According to DFT (r2SCAN), Ca3Al2As4 in C2/c has a static dielectric constant of 17.8.
At the DFT (r2SCAN) level, wurtzite-kesterite Cu2ZnSiS4 (uniaxially strained by -2% along [100]) shows a static dielectric constant of 8.7.
According to TPSSh, La2In2TeSe3 in Pm has a theoretical band gap of 0.28 eV.
At the DFT-PBEsol level, Ga3AlN3As in Pm (biaxially strained by +2.4% in the (001) plane, cell otherwise fixed) shows a density of states within about 0.2 eV of the Fermi level of 0.060 states/eV per atom, an energy relative to the unstrained cell of 15.27 meV/atom and a mean in-plane stress, positive in tension of 7.171 GPa.